Computed values

RPBE predicts that tungsten substituting for aluminum at the (211) twin boundary in θ-CuAl2 (one solute atom per 0.74 nm²) (remark: not checked against measurements) has a Rice-Wang change in work of separation per solute atom, solute at its most stable site on either fracture surface (negative if embrittling) of 0.59 eV.
RPBE predicts that Zr at the Σ11 (113)[1-10] symmetric tilt grain boundary in bcc Mo (one solute atom per 0.99 nm²) (remark: only its sign in r2SCAN was checked against measurements) has a Rice-Wang change in work of separation per solute atom, solute at its most stable site on either fracture surface (negative if embrittling) of 0.55 eV.
RPBE predicts that Pt at the [1-210](10-11) STGB in hcp Ru (tilt axis [1-210], boundary plane (10-11)) (one solute atom per 0.66 nm²) (remark: only its sign in r2SCAN was checked against measurements) has a Rice-Wang change in work of separation per solute atom, solute at its most stable site on either fracture surface (negative if embrittling) of -0.77 eV.
PBEsol predicts that antimony at the coincidence-lattice interface of copper (111) with the nitrogen-terminated (111) face of TiN (one solute atom per 0.66 nm², matched at 4:3 surface cells, rotated by 30°, TiN strained by -2.4% and -2.4%) (remark: the same calculation in r2SCAN missed its lab check; an idealized interface, with no sites tried inside the TiN) has a Δ(2γ_int) per solute atom in the Rice-Wang model, solute on the TiN fracture surface (negative = embrittling) of -2.48 eV.
PBEsol gives Pt segregated at the Σ5 (210)[001] symmetric tilt grain boundary in fcc Cu (one solute atom per 0.86 nm²) (remark: only its sign in r2SCAN was checked against measurements) a ΔW_sep per solute atom (Rice-Wang), as-cleaved solute site, negative for embrittlement of 0.72 eV.
PBEsol gives interstitial N at the coincidence interface of NiAl(110) with N-terminated wurtzite AlN(000-1) (one solute atom per 0.93 nm², matched at 8:11 surface cells, rotated by 12.4°, AlN strained by 3.7% and -2.7%) (remark: the same calculation in r2SCAN missed its lab check; an idealized interface, with no sites tried inside the AlN; on the faces it's nearly two separate defects; the conductor would break within itself first; includes a transfer of charge that parted faces wouldn't have) a Δ(2γ_int) per solute atom in the Rice-Wang model, solute on the AlN fracture surface (negative = embrittling) of 0.00 eV.
RPBE gives Mo_Co at the Si-terminated CoSi2(111)/N-terminated WC-type TaN(0001) coincidence interface (one solute atom per 0.86 nm², matched at 7:12 surface cells, rotated by 10.9°, TaN strained by -2.2% and -2.2%) (remark: the same calculation in r2SCAN missed its lab check; an idealized interface, with no sites tried inside the TaN; a lower structure may exist; the clean interface may be only metastable; the conductor would break within itself first; the fracture surfaces are metastable) a Δ(2γ_int) per solute atom in the Rice-Wang model, solute on the CoSi2 fracture surface (negative = embrittling) of 1.57 eV.
PBEsol gives solute Al at the coherent Ir(111)/Ru(0001) heterointerface (one solute atom per 0.77 nm², matched at 1:1 surface cells, rotated by 0°, Ru strained by 0.5% and 0.5%) (remark: the same calculation in r2SCAN missed its lab check; an idealized interface, with no sites tried inside the Ru; the conductor would break within itself first) a free-surface minus interface segregation energy per solute atom (Rice-Wang, negative = embrittling), with the solute on the Ru fracture surface of 0.70 eV.
RPBE predicts that tin at the Σ5 (210)[001] symmetric tilt grain boundary in bcc tungsten (one solute atom per 0.90 nm²) (remark: only its sign in r2SCAN was checked against measurements) has a ΔW_sep per solute atom (Rice-Wang), as-cleaved solute site, negative for embrittlement of -1.67 eV.
RPBE gives interstitial O at the Σ11 (113)[1-10] symmetric tilt grain boundary in fluorite NiSi2 (one solute atom per 0.72 nm²) (remark: not checked against measurements; it's nearly two separate defects in one place; the fracture surfaces are metastable; the cut leaves faces that lie above the crystal's plain ones) a ΔW_sep per solute atom (Rice-Wang), as-cleaved solute site, negative for embrittlement of 0.83 eV.
r2SCAN predicts that Zr at the Cu/α-Al2O3 coincidence phase boundary, (111) plane of Cu against the Al-terminated (0001) plane of α-Al2O3 (one solute atom per 0.72 nm², matched at 13:4 surface cells, rotated by 13.9°, Al2O3 strained by -4.2% and -4.2%) (remark: this method missed its lab check; an idealized interface, with no sites tried inside the Al2O3; the cell's two interfaces act on each other across the thin layer; the fracture surfaces are metastable) has a free-surface minus interface segregation energy per solute atom (Rice-Wang, negative = embrittling), with the solute on the Cu fracture surface of 1.35 eV and a change in work of separation per unit area (solute on the Cu fracture surface) of 0.30 J/m^2.
RPBE gives Ge segregated at the Σ5 (310)[001] symmetric tilt grain boundary in fcc Rh (one solute atom per 0.91 nm²) (remark: only its sign in r2SCAN was checked against measurements) a ΔW_sep per solute atom (Rice-Wang), as-cleaved solute site, negative for embrittlement of -0.76 eV.
PBEsol predicts that interstitial F at the coincidence interface of C54 TiSi2(001) with Si-terminated 3C-SiC(111) (one solute atom per 0.59 nm², matched at 3:7 surface cells, rotated by 10.7°, SiC strained by 1.6% and 1%, with a the shortest axis and c the longest) (remark: the same calculation in r2SCAN missed its lab check; an idealized interface, with no sites tried inside the SiC; may depend strongly on the coverage) has a Δ(2γ_int) per solute atom in the Rice-Wang model, solute on the TiSi2 fracture surface (negative = embrittling) of -3.17 eV.